Computed values

crystal, symmetry, theory, result
MnSbO₄, No. 109, r2SCAN+U, mean Bader charge (Mn) 1.90 e; mean Bader charge (Sb) 3.11 e; mean Bader charge (O) -1.25 e
Co₂Fe₃CrP₆O₂₄, No. 146, r2SCAN+U, mean Bader charge (Co) 1.54 e; mean Bader charge (Fe) 2.07 e; mean Bader charge (Cr) 2.22 e; mean Bader charge (P) 3.90 e; mean Bader charge (O) -1.45 e
SnInPt₂Ba, No. 11, DFT (r2SCAN), mean Bader charge (Ba) 1.32 e; mean Bader charge (Pt) -1.19 e; mean Bader charge (In) 0.47 e; mean Bader charge (Sn) 0.59 e
Pt₂CaBa₃, No. 12, r2SCAN+rVV10, mean Bader charge (Ba) 0.92 e; mean Bader charge (Ca) 0.97 e; mean Bader charge (Pt) -1.87 e
MgCsCl₃, No. 194, r2SCAN+rVV10, mean Bader charge (Cs) 0.88 e; mean Bader charge (Mg) 1.73 e; mean Bader charge (Cl) -0.87 e
Ca3PdAs2, Pnma, DFT (r2SCAN), mean Bader charge (Ca) 1.39 e; mean Bader charge (Pd) -0.85 e; mean Bader charge (As) -1.67 e
In₂CoMg, No. 44, DFT (r2SCAN), mean Bader charge (Mg) 1.40 e; mean Bader charge (Co) -0.85 e; mean Bader charge (In) -0.28 e
AgBi2CuSe4, Pmn21, r2SCAN+rVV10, mean Bader charge (Ag) 0.31 e; mean Bader charge (Bi) 1.00 e; mean Bader charge (Cu) 0.44 e; mean Bader charge (Se) -0.69 e
InCuSc, No. 189, DFT (r2SCAN), mean Bader charge (Sc) 1.52 e; mean Bader charge (Cu) -1.06 e; mean Bader charge (In) -0.46 e
Zr₂As₂TeSe, No. 44, DFT (r2SCAN), mean Bader charge (Zr) 1.73 e; mean Bader charge (As) -0.85 e; mean Bader charge (Te) -0.75 e; mean Bader charge (Se) -1.00 e
CrCaP₄O₁₂, No. 15, r2SCAN+U, mean Bader charge (Ca) 1.68 e; mean Bader charge (Cr) 1.59 e; mean Bader charge (P) 3.89 e; mean Bader charge (O) -1.57 e
Al₁₁Zr₄Sc₉, No. 65, DFT (r2SCAN), mean Bader charge (Sc) 1.22 e; mean Bader charge (Zr) 0.53 e; mean Bader charge (Al) -1.19 e